Calculated properties

Compound, Symmetry, Case, Theory, Result, experiment
thortveitite-type indium germanate, -, "+3.6% shear, axes [100] and [010]", HSE06, lowest optical phonon at the zone centre (negative if imaginary) 42.47 cm⁻¹, -
Os1 Y1, P6_3/mmc, -, HSE06, lowest optical phonon at the zone centre (negative if imaginary) 81.24 cm⁻¹, -
Ag1 Ca1 Cl1 S1, R-3m, at the lattice parameters of CaAgSeCl, r2SCAN+D3(BJ), lowest optical phonon at the zone centre (negative if imaginary) 46.59 cm⁻¹, -
zinc silicate (Zn2SiO4), Pbam, -, PBEsol, lowest optical phonon at the zone centre (negative if imaginary) 76.93 cm⁻¹; mean electronic relative permittivity 4.262; mean lattice thermal conductivity at 300 K 6.363 W/(m K); mean lattice thermal conductivity at 300 K with a single isotope of each element 6.428 W/(m K); long-wavelength refractive index (mean over directions) 2.064, Zn2SiO4 (willemite): refractive index 1.691 (natural mineral)
Ca3Fe2O5, Immm, -, PET-OMat-S (machine-learned potential), lowest optical phonon at the zone centre (negative if imaginary) -67.46 cm⁻¹, -
ordered In0.4Ga0.2Al0.4N, I-4m2, -, r2SCAN, lowest optical phonon at the zone centre (negative if imaginary) 91.37 cm⁻¹; mean lattice thermal conductivity at 300 K 74.68 W/(m K); lattice thermal conductivity across the c axis at 300 K 93.08 W/(m K); mean lattice thermal conductivity at 300 K with a single isotope of each element 77.19 W/(m K), -
In2Ga5P3Bi4, R3m, -, PET-OMat-S (machine-learned potential), lowest optical phonon at the zone centre (negative if imaginary) 19.91 cm⁻¹, -
Mg4 Ni1 Rh1, Cmmm, -, LDA, lowest optical phonon at the zone centre (negative if imaginary) 133.4 cm⁻¹, -
Ag2 Cd1 S4 Sn1, Pm, +4.5% [100] uniaxial strain, PBEsol, lowest optical phonon at the zone centre (negative if imaginary) 28.60 cm⁻¹, -
NiTi martensite, -, +2% [100] uniaxial strain, PET-OMAD-S (machine-learned potential), lowest optical phonon at the zone centre (negative if imaginary) 146.8 cm⁻¹, -
B1 Bi5 Ga3 In1, R3m, -, PET-OMat-S (machine-learned potential), lowest optical phonon at the zone centre (negative if imaginary) 19.43 cm⁻¹, -
Nb1 O6 Sb1 Sr1, Cm, at the lattice parameters of BaNbSbO6, r2SCAN, lowest optical phonon at the zone centre (negative if imaginary) 96.56 cm⁻¹; mean electronic relative permittivity 3.560; long-wavelength refractive index (mean over directions) 1.887, -
ordered AlP0.2As0.8, I-4m2, -, r2SCAN, lowest optical phonon at the zone centre (negative if imaginary) 78.90 cm⁻¹, -
Cs1 I6 Lu1 Rb2, R3, -, PET-MAD-S 1.6+D3(BJ) (machine-learned potential), lowest optical phonon at the zone centre (negative if imaginary) 24.11 cm⁻¹, -
Ga4 Mg1 O7, C2/c, -, MACE-MPA-0+D3(BJ) (machine-learned potential), lowest optical phonon at the zone centre (negative if imaginary) 69.80 cm⁻¹, -
Co1 Ru1 Y2 Zn1, Imm2, -, r2SCAN, lowest optical phonon at the zone centre (negative if imaginary) 108.4 cm⁻¹, -
Co1 Pt3, C2/m, -, PET-OMat-S (machine-learned potential), lowest optical phonon at the zone centre (negative if imaginary) 81.96 cm⁻¹, -
La5YAu4Ag2, I4mm, -, r2SCAN, lowest optical phonon at the zone centre (negative if imaginary) 13.53 cm⁻¹, -
Cs4Pt2S2TeSe, Cm, at 2 GPa, r2SCAN, lowest optical phonon at the zone centre (negative if imaginary) 38.73 cm⁻¹; mean electronic relative permittivity 5.764; long-wavelength refractive index (mean over directions) 2.401, -
Al2 Mg2 S2 Se3, P-3m1, -, vdW-DF-C09, lowest optical phonon at the zone centre (negative if imaginary) 37.08 cm⁻¹, -
ordered GaSe0.5S0.5, P3m1, "+1.5% uniaxial deformation along [1-100], cell otherwise fixed", rVV10, lowest optical phonon at the zone centre (negative if imaginary) 20.05 cm⁻¹, -
modified spinel magnesium orthosilicate, -, -, r2SCAN, lowest optical phonon at the zone centre (negative if imaginary) 190.9 cm⁻¹, -
Ag3 Hf2 Ti1 Zr6, Cmmm, ε_biax = -1.5% in the (001) plane, r2SCAN, lowest optical phonon at the zone centre (negative if imaginary) 84.66 cm⁻¹, -
As1 Cd1 I1 Sr1, R-3m, -, PET-OMat-S+D3(BJ) (machine-learned potential), lowest optical phonon at the zone centre (negative if imaginary) 27.10 cm⁻¹, -